compound & symmetry & system & theory & workfunction [eV] \\
\hline
Hf3V2Ga6 & Pmmn & (011) surface & r2SCAN meta-GGA & 4.3 \\